Calculated properties

We ran r2SCAN+rVV10 shifted to the HSE06 gap on Cs2CoVSe4 in Fddd, No. 70 and found that its zero-frequency electronic refractive index is 2.55, its high-frequency dielectric constant ε∞ is 6.50, its index of refraction at 589 nm is 2.57, its double refraction at long wavelengths is 0.689, its Δn at 589 nm is 0.206 and its direct absorption edge (α = 1 μm⁻¹) is 1.06 eV.
When KLuBeF6 in P21/m is calculated with r2SCAN shifted to the HSE06 gap, the zero-frequency electronic refractive index is 1.45, the high-frequency dielectric constant ε∞ is 2.10, the index of refraction at 589 nm is 1.45, the double refraction at long wavelengths is 0.012, the Δn at 589 nm is 0.012 and the Abbe number Vd is 130.
We ran r2SCAN shifted to the HSE06 gap on K2C2O4·H2O in C2/c, No. 15 and found that its zero-frequency electronic refractive index is 1.53, its high-frequency dielectric constant ε∞ is 2.35, its index of refraction at 589 nm is 1.55, its double refraction at long wavelengths is 0.126, its Δn at 589 nm is 0.133 and its Abbe number Vd is 59.
When CsNpBr6 in C2/c, No. 15 is calculated with r2SCAN+rVV10 shifted to the HSE06 gap, the zero-frequency electronic refractive index is 2.06, the high-frequency dielectric constant ε∞ is 4.26, the index of refraction at 589 nm is 2.32, the double refraction at long wavelengths is 0.024, the Δn at 589 nm is 0.073 and the direct absorption edge (α = 1 μm⁻¹) is 1.89 eV.
When LaPd2F11 in I4/mcm, No. 140 is calculated with r2SCAN shifted to the HSE06 gap, the zero-frequency electronic refractive index is 1.75, the high-frequency dielectric constant ε∞ is 3.07, the index of refraction at 589 nm is 1.80, the double refraction at long wavelengths is 0.060, the Δn at 589 nm is 0.076 and the Abbe number Vd is 20.
We ran r2SCAN+rVV10 shifted to the HSE06 gap on RbScGeCl6 in P312, No. 149 and found that its zero-frequency electronic refractive index is 1.81, its high-frequency dielectric constant ε∞ is 3.29, its index of refraction at 589 nm is 1.87, its double refraction at long wavelengths is 0.069, its Δn at 589 nm is 0.089 and its Abbe number Vd is 21.
When K2CoCl4 in P21/c, No. 14 is calculated with r2SCAN+U+rVV10 shifted to the HSE06 gap, the zero-frequency electronic refractive index is 1.63, the high-frequency dielectric constant ε∞ is 2.66, the index of refraction at 589 nm is 1.65, the double refraction at long wavelengths is 0.005, the Δn at 589 nm is 0.005 and the Abbe number Vd is 43.
When Zn2GaPN4 in I-4, No. 82 is calculated with r2SCAN shifted to the HSE06 gap, the zero-frequency electronic refractive index is 2.17, the high-frequency dielectric constant ε∞ is 4.70, the index of refraction at 589 nm is 2.21, the double refraction at long wavelengths is 0.007, the Δn at 589 nm is 0.008 and the Abbe number Vd is 36.
When Ca6N3H2I in P-3m1, No. 164 is calculated with r2SCAN shifted to the HSE06 gap + SOC, the zero-frequency electronic refractive index is 2.20, the high-frequency dielectric constant ε∞ is 4.83, the index of refraction at 589 nm is 2.33, the double refraction at long wavelengths is 0.068, the Δn at 589 nm is 0.100 and the direct absorption edge (α = 1 μm⁻¹) is 3.26 eV.
We ran r2SCAN shifted to the HSE06 gap on Cd2UWO8 in Cmmm, No. 65 and found that its zero-frequency electronic refractive index is 2.17, its high-frequency dielectric constant ε∞ is 4.73, its index of refraction at 589 nm is 2.25, its double refraction at long wavelengths is 0.312, its Δn at 589 nm is 0.356 and its Abbe number Vd is 21.
When CaCu2(P2O7)2 in P-1 is calculated with r2SCAN shifted to the HSE06 gap, the zero-frequency electronic refractive index is 1.99, the high-frequency dielectric constant ε∞ is 3.97, the index of refraction at 589 nm is 2.37, the double refraction at long wavelengths is 0.400, the Δn at 589 nm is 0.757 and the direct absorption edge (α = 1 μm⁻¹) is 2.24 eV.
We ran r2SCAN+rVV10 shifted to the HSE06 gap on Ba11Ta6S26 in P1, No. 1 and found that its zero-frequency electronic refractive index is 2.66, its high-frequency dielectric constant ε∞ is 7.10, its index of refraction at 589 nm is 3.12, its double refraction at long wavelengths is 0.017, its Δn at 589 nm is 0.057 and its direct absorption edge (α = 1 μm⁻¹) is 1.69 eV.
We ran r2SCAN shifted to the HSE06 gap on CdZnGe2P4 in I-4, No. 82 and found that its zero-frequency electronic refractive index is 3.16, its high-frequency dielectric constant ε∞ is 9.98, its index of refraction at 589 nm is 3.72, its double refraction at long wavelengths is 0.025, its Δn at 589 nm is 0.077 and its direct absorption edge (α = 1 μm⁻¹) is 1.99 eV.
We ran r2SCAN+rVV10 shifted to the HSE06 gap on Tl2UPu2Se6 in C2/m, No. 12 and found that its zero-frequency electronic refractive index is 2.60, its high-frequency dielectric constant ε∞ is 6.78, its index of refraction at 589 nm is 3.30, its double refraction at long wavelengths is 0.295, its Δn at 589 nm is 1.041 and its direct absorption edge (α = 1 μm⁻¹) is 1.98 eV.
We ran r2SCAN+rVV10 shifted to the HSE06 gap on TlCuRuCl6 in P21 and found that its zero-frequency electronic refractive index is 2.45, its high-frequency dielectric constant ε∞ is 5.98, its index of refraction at 589 nm is 0.94, its double refraction at long wavelengths is 0.442, its Δn at 589 nm is 1.236 and its direct absorption edge (α = 1 μm⁻¹) is 1.48 eV.
We ran r2SCAN shifted to the HSE06 gap + SOC on K5I4Cl in Immm, No. 71 and found that its zero-frequency electronic refractive index is 1.70, its high-frequency dielectric constant ε∞ is 2.88, its index of refraction at 589 nm is 1.73, its double refraction at long wavelengths is 0.004, its Δn at 589 nm is 0.005 and its Abbe number Vd is 28.